[DFT-r2SCAN] LuMn₆Se₈ [Fm3̄m, #225], +2% uniaxial strain along [111], other dimensions held (remark: not the ground state): net moment = 1.9 μB per atom
[DFT-r2SCAN] Lu₃TiO [P4/mmm, #123], on the lattice of Gd3TiO: net moment = 0.6 μB per atom
[DFT-PBEsol] Mn₃IrRhSe₈ [Cm, #8], at 1 GPa (remark: not the ground state): net moment = 0.8 μB per atom
[DFT-r2SCAN] Mn2MoN [R3m], +1% biaxial strain in the (11-20) plane: net moment = 1.1 μB per atom
[DFT-PBEsol] HfVO₄ [I4̄m2, #119], on the lattice of HfSnO4: net moment = 0.2 μB per atom
[DFT-PBEsol] NaLiCuF6 [P312]: net moment = 0.1 μB per atom
[DFT-r2SCAN] AgMnO2 [P-1]: net moment = 0.0 μB per atom
[DFT-r2SCAN] Mn₃Sn₂ [Pnma, #62], +1.8% shear strain between [100] and [010]: net moment = 2.1 μB per atom
[DFT (LDA)] Mn₄NiGa₅ [P4/mmm, #123], on the lattice of Mn4NiAl5: net moment = 0.9 μB per atom
[DFT-PBEsol] TaNbRuCo₃ [R3m, #160], +2.4% biaxial strain in the (11-20) plane (remark: doubtful): net moment = 0.2 μB per atom
[rMS-RPBEl] CsRb₂MnO₄ [I4̄2m, #121]: net moment = 0.2 μB per atom
[DFT (LDA)] Rb₄RuO₄ [C2/m, #12]: net moment = 0.2 μB per atom
[HSE12] Cs₂NiRhS₄ [P2/c, #13], -1% uniaxial strain along [010]: net moment = 0.1 μB per atom
[DFT-HSE06] Cu₂Cr₃TaS₈ [R3̄m, #166], spins parallel: net moment = 0.6 μB per atom
[DFT-HSE06] ErLa₂O₄Cl [P4/mmm, #123] (remark: not the ground state): net moment = 0.4 μB per atom
[r2SCAN-L] ZrTiV₂Pd₁₂ [I4/mmm, #139]: net moment = 0.2 μB per atom
[DFT-HSE06] CsRb₃Gd₄Se₈ [R3̄m, #166]: net moment = 1.8 μB per atom
[DFT-HSE06] La2CrAlO6 [P4/mmm], on the lattice of Ac2CrAlO6: net moment = 0.3 μB per atom
[DFT-PBEsol] ZnMnF6 [P312]: net moment = 0.4 μB per atom [experimental value: ZnMnF6 (LiSbF6 type, R-3): saturation moment per atom = 0.359 μB (4.2 K, magnetization vs 1/H)]
[v2-sregTM] W2Ru7Co [P3m1]: net moment = 0.1 μB per atom
[N12] Rb₃CrSe₄ [I4̄3m, #217]: net moment = 0.1 μB per atom
[DFT-r2SCAN] CoCu₂ [P3̄m1, #164]: net moment = 0.6 μB per atom
[DFT-HSE06] Cr3Au5 [Cmmm], at 2 GPa (remark: not the ground state): net moment = 1.7 μB per atom
[HSE06+D3(BJ)] W3VSe8 [P-6m2], +1.6% biaxial strain in the (10-10) plane: net moment = 0.1 μB per atom